Computed values

cubic NiBi2 (Pa-3), (110) slab, 9.2 Å thick by LDA → electronic DOS in a window of about ±0.2 eV centered on the Fermi energy 0.585 states/eV per atom
cubic Sc2Ir6B (Fm-3m), (111) slab, 18.4 Å thick by GGA-PBEsol → electronic DOS in a window of about ±0.2 eV centered on the Fermi energy 0.672 states/eV per atom
Al2BP3 (Imm2), (100) surface, 9.0 Å film by HSE → IP 6.02 eV
monoclinic InAuAs2 (C2/m) by HSE → electronic DOS in a window of about ±0.2 eV centered on the Fermi energy 0.197 states/eV per atom, average electron speed at the Fermi level 10.15 10⁵ m/s
orthorhombic MgLaNO (Pca21), substitutional bismuth impurity at the magnesium site, 1 in every 8 substituted by r²SCAN → energy of substitution 5.57 eV
rhombohedral ordered In0.5Ga0.5P0.5As0.5 (R3m), neutral phosphorus vacancy (site 2 of 4), 48-site supercell, all Δμ = 0 relative to the elemental phases by GGA-PBEsol → E_f 2.25 eV
MgMnRhPt, (110)-cut slab, ~9 Å thick, outermost Mg replaced by Cd by WC → electronic DOS in a window of about ±0.2 eV centered on the Fermi energy 0.707 states/eV per atom, spin polarization near the Fermi level 36.70 %, largest local magnetic moment (spin contribution) 4.032 μ_B
monoclinic Ge3SiC (Cm), substitutional aluminum impurity at the silicon site (next to 1 C), doped with 25% aluminum by r2SCAN-L → electronic DOS in a window of about ±0.4 eV centered on the Fermi energy 0.094 states/eV per atom
cubic NbW2Mo (F-43m), (110) slab, 4.5 Å thick by HSE → calculated bandgap energy 0.00 eV
tetragonal NbGeAs (P4/nmm), (100) slab, 8.9 Å thick by r²SCAN → electronic DOS in a window of about ±0.2 eV centered on the Fermi energy 0.463 states/eV per atom
CuAg3Al3 (R3) by r²SCAN → electronic DOS in a window of about ±0.4 eV centered on the Fermi energy 0.279 states/eV per atom, Voigt–Reuss–Hill shear modulus 33.43 GPa, E_VRH 90.93 GPa, elastic constant C11 153.9 GPa, elastic constant C12 91.58 GPa, elastic constant C13 74.75 GPa
tetragonal barium tetrafluorobromate (BaBr2F8) (I-4), substitutional sulfur impurity at the fluorine site (site 2 of 4), 1 in every 32 substituted by GGA-PBEsol → energy of substitution 3.64 eV
orthorhombic Ag5Cu4 (Fmm2), (010) slab, 5.9 Å thick by r²SCAN → electronic DOS in a window of about ±0.2 eV centered on the Fermi energy 0.338 states/eV per atom
Ta2Ni3Zn (P63/mmc) by HSE → electronic DOS in a window of about ±0.4 eV centered on the Fermi energy 0.778 states/eV per atom
RuSn2 (I4/mcm), Mg substituting for Sn, 1 in 16 by GGA-PBEsol → electronic DOS in a window of about ±0.4 eV centered on the Fermi energy 0.698 states/eV per atom
rhombohedral Zr2Ti4NbN7 (R-3m) by GGA-PBEsol → electronic DOS in a window of about ±0.4 eV centered on the Fermi energy 0.392 states/eV per atom